First-principles data

Formula; System; Functional; Remark; Result
α-cristobalite SiO₂(101) surface with 4.9 single silanol groups per nm²; "band of the rock of CH3 bonded to N (the 3rd highest in wavenumber of 3 such; 2 modes per cell) at the reacting site after the step O-Hf(C5H5)(NMe2)2* → O-HfH(C5H5)(NMe2)* + MeN=CH2 (earlier: HfCp(NMe2)3 binds at O-H and loses NMe2 as HNMe2), lateral cell size 1.6 nm²"; rev-vdW-DF2; "not checked against measurements; the product may have lower forms"; out-of-plane IR intensity per cell 5.6 km/mol
chlorine-covered silicon (110); band of the symmetric Si-Cl stretch of Cl bonded to Si (one mode per cell) at the reacting site after the step SiCl2(g) + Cl* → SiCl3* (at a surface Si atom), lateral cell size 1.3 nm²; GGA-PBEsol; "not checked against measurements; the product may have lower forms; rough, from few k-points"; I_IR per cell (in-plane, x + y) 4.0 km/mol
otherwise hydrogen-terminated Ge(110) surface; band of the As-H stretch of AsH2 bonded to Ge (2 modes per cell) at the reacting site after the step AsH3(g) → AsH2* + H* (at two bonded surface atoms (bare Ge and bare Ge)), lateral cell size 1.4 nm²; r²SCAN+rVV10; "not checked against measurements; this method's intensities are noisy on Si and Ge, and weak ones by twofold or more; the product may have lower forms"; out-of-plane IR intensity per cell 2.2 km/mol
clean Si0.75Ge0.25(001)-2×1; band of the antisymmetric Ge-H stretch of GeH3 bonded to Si (one mode per cell) at the reacting site after the step GeH4(g) → GeH3* + H* (at the two atoms of one dimer (bare Si and bare Si)), lateral cell size 2.4 nm²; rev-vdW-DF2; "not checked against measurements; the product may have lower forms"; out-of-plane IR intensity per cell 0.1 km/mol